## Ga3Al2P3As2 (space group R3m, No. 160)
PET-OMAD-S+D3(BJ) (machine-learned potential) results
volume: 20.6 Å³ per atom

## ordered Hf0.25Zr0.75O2 (space group P-42m, No. 111), -1% biaxial strain parallel to (001)
PET-OMat-S (machine-learned potential) results
volume: 11.3 Å³ per atom